monoclinic hafnia, Ba–Ta complex (Ba_Hf–Ta_Hf), spin-polarized, total moment 1 μB at charge state -2 and 2 μB at charge state -3 / DFT-r2SCAN (remark: the spin is unsure; the pair isn't bound at some charges; one charge would lose its carrier to a band; the host also self-traps holes; such energies were too low in their lab check) / vertical emission energy for radiative hole capture at charge state -3: 4.06 eV
IGZO (P2/m), Al–F complex (Al_Ga–Fᵢ), no cation disorder, net spin moment per supercell 2 μB in charge state +1 and 1 μB in charge state 0 / DFT-r2SCAN (remark: the same atoms are lower as another defect; one charge would lose its carrier to a band; such energies were too low in their lab check) / Eem^vert (e⁻ capture, initial q = +1): 1.52 eV / vertical excitation energy from the VBM to the defect level, initial charge state +1: 0.27 eV